At the PBEsol+DMFT level, cubic BaSrCrTaO6 in #216 (under an applied pressure of 2 GPa) (remark: not the ground state) shows a largest lasting moment of a d shell in the paramagnet of 2.892 μB and a largest instantaneous moment of a d shell of 3.043 μB.

According to PET-MAD-S 1.6+D3(BJ) (machine-learned potential), tetragonal ordered Cs0.5Na0.5MgP in #99 has a shear modulus (Hill average) of 16.47 GPa, a Young's modulus (Hill average) of 40.91 GPa, an elastic constant C11 of 73.26 GPa, an elastic constant C12 of 3.27 GPa, an elastic constant C13 of 14.44 GPa and an elastic constant C33 of 35.00 GPa.

At the HSE06 level, PoO2 in Fm-3m (+2% biaxial strain in the (001) plane) shows a lowest optical phonon at the zone centre (negative if imaginary) of -111.3 cm⁻¹.

At the PET-MAD-S 1.6 (machine-learned potential) level, tetragonal Fr2PBr5 in #107 shows an energy of formation of -1.32 eV per atom.

According to HSE06, monoclinic FeRuRh10 in #12 (remark: not the ground state) has a density of states within about 0.4 eV of the Fermi level of 0.782 states/eV per atom, a spin polarisation near the Fermi level of 11.84 % and a largest spin moment on one atom of 3.765 μB.

At the PBEsol level, triclinic Cs2ScInI4Br2 in #2 shows a lowest optical phonon at the zone centre (negative if imaginary) of 17.02 cm⁻¹, a mean electronic relative permittivity of 4.695 and a long-wavelength refractive index (mean over directions) of 2.167.

At the PBEsol level, Na4BaP2 in R-3m shows a mean electron mass of 0.13 electron masses.

At the PET-OMAD-S (machine-learned potential) level, cubic Ti6Ga2O in #225 (remark: without LO-TO splitting) shows a top optical phonon of 547 cm⁻¹.

According to HSE06, tetragonal TaIr2Cu in #139 (+1.6% equibiaxial strain in (001)) has a lowest optical phonon at the zone centre (negative if imaginary) of 140.0 cm⁻¹.

According to PBEsol, rhombohedral HfSn3S5Se3 in #160 has a bulk modulus of 38 GPa.

At the PET-OMAD-S (machine-learned potential) level, trigonal ordered In0.5Al0.5P0.5As0.5 in #156 shows an energy of formation of -0.33 eV per atom.

At the PBEsol level, antifluorite Li2O (+2.4% equibiaxial strain in (110)) shows a calculated smallest direct gap of 4.993 eV.